{"formula": "silicon carbide", "sg": "P6₃mc", "case": "B4 structure, fully relaxed (pure) shear in the (0001)[11̄00] system", "xc": "r2SCAN", "d(Si–C) of the most stretched bond at shear strain γ = 35% [Å]": 2.141}